Calculated properties

Calculations on CdZn in No. 221 with HSE06 (remark: doubtful) yield a mean magnitude of the group velocity on the Fermi surface of 16.88 10⁵ m/s.

Calculations on MoN2Zr in No. 187 with PBEsol (remark: doubtful) yield a mean magnitude of the group velocity on the Fermi surface of 2.680 10⁵ m/s.

With r2SCAN, we obtain for MgNbPt2 in No. 123 (remark: doubtful) a mean magnitude of the group velocity on the Fermi surface of 6.145 10⁵ m/s.

With r2SCAN, we obtain for VMnAl2 in P4/mmm (remark: doubtful) a mean magnitude of the group velocity on the Fermi surface of 3.814 10⁵ m/s, a GH of 87.05 GPa, a Young's modulus E in the Hill approximation of 212.4 GPa, a second-order elastic constant C11 of 304.0 GPa, a second-order elastic constant C12 of 11.90 GPa and a second-order elastic constant C13 of 74.58 GPa.

Calculations on AgAlPtRu in No. 216 with r2SCAN yield a mean magnitude of the group velocity on the Fermi surface of 3.837 10⁵ m/s, a spin polarization around the Fermi energy of -49.47 % and a highest spin moment of any atom of 1.290 μB.

With HSE12s, we obtain for SnTi3 in No. 221 (ε_biax = +0.8% in the (001) plane) a mean magnitude of the group velocity on the Fermi surface of 2.266 10⁵ m/s, an E(ε) − E(0) of 0.749 meV/atom and a mean biaxial stress (tension positive) of 0.847 GPa.

With LDA, we obtain for Sc2CoPb in P4/mmm a mean magnitude of the group velocity on the Fermi surface of 3.940 10⁵ m/s.

Calculations on Heusler Fe2GaTi (ε_biax = +1.5% in the (001) plane) with AM05 yield a mean magnitude of the group velocity on the Fermi surface of 1.750 10⁵ m/s, a spin polarization around the Fermi energy of -76.79 % and a highest spin moment of any atom of 0.675 μB.